1. PbSnTe$_2$ (space group R3m, #160): r2SCAN meta-GGA magnetic moment 0.00 μ_B/atom
2. KRhF$_7$ (space group R3, #146): r2SCAN meta-GGA magnetic moment 0.33 μ_B/atom
3. MnPaF$_6$ (space group Fm$\bar{3}$m, #225): r²SCAN+U magnetic moment 0.75 μ_B/atom
4. RbSrBi (space group Pnma): r2SCAN meta-GGA magnetic moment 0.00 μ_B/atom
5. Sc$_3$Ni$_2$CuGa$_3$ (space group P$\bar{6}$2m, #189): r2SCAN meta-GGA magnetic moment 0.00 μ_B/atom
6. U$_2$SnN$_2$ (space group I4/mmm, #139): r2SCAN meta-GGA (remark: the magnetic order is undecided) magnetic moment 0.60 μ_B/atom
7. Na$_2$Mn$_3$O$_7$ (space group P$\bar{1}$, #2): r²SCAN+U (remark: the magnetic order is undecided) magnetic moment 0.75 μ_B/atom
8. NaV$_2$O$_4$ (space group P2$_1$/m, #11): r²SCAN+U (remark: the magnetic order is undecided) magnetic moment 0.43 μ_B/atom